Calculations on a (1 0 0) slab of orthorhombic HgZn2S3 in Imm2 (5.8 Å thick film) with hybrid DFT (HSE06) yield a calculated smallest direct gap of 2.802 eV.
With r2SCAN+SOC, we obtain for the point defect Pb_{Sn} in tetragonal Au2Cu2Sn in P4/mbm (1 in every 6 substituted) (remark: doubtful: it includes the strain energy of another functional's geometry) a substitution energy of 0.32 eV.
Calculations on the point defect S_{O} (6-fold site) in tetragonal BaLaFeNbO6 in I-4 (1 in every 24 substituted) with DFT (r2SCAN) (remark: doubtful: the reference from which the result counts may be unsound) yield a substitution energy of 3.07 eV.
Calculations on a neutral Al vacancy (next to 6 Al, 2 Pd and 6 Ru) in Ru3PdAl4 in Pmmm (32-atom cell, from the pure elements) with hybrid DFT (HSE06) (remark: doubtful: it includes the strain energy of another functional's geometry) yield a defect formation energy of 5.32 eV.
With DFT (r2SCAN), we obtain for a (1 0 0) slab of orthorhombic Al2BiSbO8 in Cmmm (9.6 Å thick film) a work function of 7.05 eV.
With PET-OMat-S (machine-learned potential), we obtain for the (100) surface of AgSnBi in I4mm (5.0 Å film) a surface energy of 0.40 J/m2.
With hybrid DFT (HSE06), we obtain for Sb substituting for Ge in GeSi7 in C2/m (1 in 6) (remark: doubtful: the cell isn't fully relaxed) a calculated widest gap near the Fermi level of 0.933 eV and a calculated gap between filled and empty levels of 0.000 eV.
Calculations on the (001) surface of CoGa2 in Cmcm (22.4 Å film) with DFT (r2SCAN) yield a surface energy of 1.50 J/m2.
Calculations on the neutral point defect V_{O} in tetragonal Sr5Cu2O8 in I4/mmm (cell size N_atoms = 45) with DFT (r2SCAN) yield a mean outward shift of the defect site's first shell of neighbours of 0.136 Å and a largest shift of a host atom of 0.196 Å.
Calculations on a sheet of CuC4N2H4Cl2 in C2/m (3 layers) with HSE06+D3 yield an ionization energy of 6.92 eV.
Calculations on the neutral point defect Pd_{Mg} in orthorhombic MgPtPdAg in Pmmm (32-atom cell, μ_i = μ_i(pure element)) with DFT (PBEsol) yield a defect formation energy of 1.84 eV.
With DFT (r2SCAN), we obtain for orthorhombic V2ZnHg3Ga2 in Fmmm a transverse speed of sound in a polycrystal of 2.094 km/s and an elastic Debye temperature of 272.8 K.
With r2SCAN+SOC, we obtain for a (10-10) slab of hexagonal Sr3PdSn3Bi2 in P-62m (14.1 Å thick film) a calculated band gap of 0.00 eV.
Calculations on a (1 0 0) slab of orthorhombic LuAu3 in Pmmn (9.8 Å thick film) with BEEF-vdW yield a work function of 4.44 eV.
With DFT (r2SCAN), we obtain for the point defect Al_{Sn} in monoclinic La3Ag4Sn2Ge2 in C2/m (1 in every 6 substituted) a density of states within about 0.4 eV of the Fermi level of 0.315 states/eV per atom.
With optB86b-vdW, we obtain for NiPtBi2 in P-3m1 a density of states within about 0.2 eV of the Fermi level of 0.559 states/eV per atom and a mean Fermi velocity of 7.282 10⁵ m/s.
With DFT (r2SCAN), we obtain for a (10-10) slab of hexagonal TaWGe in P-62m (12.2 Å thick film) a mean distance to the nearest neighbour of 2.593 Å, a distance between the film's outermost nuclei of 10.49 Å and a shortest distance between two atoms of 2.466 Å.
With r2SCAN+rVV10, we obtain for tetragonal NiCu8 in I4/mmm a volume of 11.2 Å³/atom.
Calculations on WMo4S5Se5 in Cm with SevenNet-0+D3(BJ) (machine-learned potential) yield a volume of 18.7 Å³/atom.
With MACE-MPA-0 (machine-learned potential), we obtain for hexagonal Y3PtIn3Sn2 in P-62m an energy of formation of -0.71 eV/atom.
Calculations on ScZr3In3 in P63/m with HISS yield a calculated band gap of 0.00 eV.
Calculations on the point defect Sn_{Al} (site 2 of 2) in D022 NbAl3 (1 in every 27 substituted) with hybrid DFT (HSE06) yield a density of states within about 0.4 eV of the Fermi level of 0.101 states/eV per atom.
Calculations on monoclinic BaCu4P2 in C2/m with DFT (PBEsol) yield a bulk modulus of 80 GPa.
With PET-OMat-S (machine-learned potential), we obtain for the point defect W_{Pt} in Cr3Si-type V3Pt (1 in every 8 substituted) a substitution energy of 1.39 eV.
With PBEsol+DMFT, we obtain for trigonal Mn2Ga2Ge in P-3m1 a largest lasting moment of a d shell in the paramagnet of 2.049 μB and a largest instantaneous moment of a d shell of 2.694 μB.
Calculations on the neutral point defect As_{Ag} in orthorhombic CaAgAsO4 in Cmcm (28-atom cell, μ_i = μ_i(pure element)) with DFT (PBEsol) yield a defect formation energy of 1.96 eV.
Calculations on a neutral Ir-on-Ti antisite in Ti2IrAl3 in P63/mmc (36-atom cell) with DFT (LDA) yield a density of states within about 0.4 eV of the Fermi level of 0.885 states/eV per atom, a net spin moment of the cell of 0.000 μB and a largest spin moment on one atom of 0.000 μB.
Calculations on the point defect I_{Br} in hexagonal LaBr3 in P63/m (1 in every 18 substituted) with DFT (r2SCAN) yield a lattice constant a of 8.167 Å, a lattice constant c of 4.519 Å, a mean distance from the doped site to its 11 nearest neighbours of 3.614 Å and a change in volume per atom of 1.601 %.
With evGW0@r2SCAN, we obtain for the neutral point defect V_{F} (5-fold site) in tetragonal Cs2InF5 in P4/mmm (cell size N_atoms = 32) a calculated widest gap near the Fermi level of 4.114 eV and a calculated gap between filled and empty levels of 4.029 eV.
With DFT (PBEsol), we obtain for a neutral Mg vacancy (site 2 of 2) in MgCrO4 in C2/m (24-atom cell) a net spin moment of the cell of 2 μB and a largest spin moment on one atom of 0.351 μB.
Calculations on the neutral point defect V_{P} in tetragonal YbNi4P2 in P42/mnm (28-atom cell, μ_i = μ_i(pure element)) with PET-OMat-S (machine-learned potential) yield a defect formation energy of 3.11 eV.
With DFT (r2SCAN), we obtain for a sheet of HfVS2Se2 (remark: doubtful) a work function of 6.01 eV.